DFT results

CoCs3F6 (space group Fm-3m) | r²SCAN+U | density 4.53 g/cm³ | energy above competing phases -7 meV/atom
ordered W0.5Mo0.5Se2 (space group P-6m2) | r2SCAN | density 6.87 g/cm³ | energy above competing phases 12 meV/atom | cohesive energy 4.62 eV/atom
alpha-Cs2MoO4 (space group Pnma) | r²SCAN+rVV10 | density 4.53 g/cm³ | energy above competing phases -153 meV/atom | cohesive energy 5.03 eV/atom [observed: density = 4.38 g/cm³ (orthorhombic, 298 K)]
TaCu2RbS4 (space group Pbcm) | r2SCAN | density 4.42 g/cm³ | energy above competing phases -15 meV/atom | cohesive energy 4.57 eV/atom